Formula, Symmetry, Theory, Remark, Result
BaCa2S3, P-3m1, vdW-DF-cx, -, hole mass (harmonic mean over directions) 0.522 m_e
Ni2VPO7, Cm, PBEsol, doubtful, hole mass (harmonic mean over directions) 5.383 m_e
Sc2In3AlN6, Cmmm, LDA, -, hole mass (harmonic mean over directions) 0.525 m_e
Li2BaSe2, P-3m1, TASK, -, hole mass (harmonic mean over directions) 0.703 m_e
Cd2Be3STe4, R3m, r2SCAN, -, hole mass (harmonic mean over directions) 0.426 m_e
MgTlAsCl6, P312, rMS-RPBEl, -, hole mass (harmonic mean over directions) 2.483 m_e
Rb2K3AuO2Te, Pmm2, PBEsol, doubtful, hole mass (harmonic mean over directions) 1.935 m_e
Cd6Se2TeS3, P1, r2SCAN, -, hole mass (harmonic mean over directions) 0.303 m_e; shear modulus (Hill average) 15.92 GPa; Young's modulus (Hill average) 43.42 GPa; Poisson's ratio (Hill average) 0.364; longitudinal speed of sound in a polycrystal 3.776 km/s
ScGa5N6, Cm, r2SCAN+D3(BJ)-ATM, -, hole mass (harmonic mean over directions) 0.606 m_e
Sn4S7Se, R3m, r2SCAN, doubtful, hole mass (harmonic mean over directions) 1.021 m_e
AsP5, Cm, optB88-vdW, -, hole mass (harmonic mean over directions) 0.462 m_e
BeCd4S5, I-4, PBEsol, -, hole mass (harmonic mean over directions) 0.359 m_e; shear modulus (Hill average) 23.28 GPa; Young's modulus (Hill average) 62.61 GPa; elastic constant C11 91.69 GPa; elastic constant C12 50.45 GPa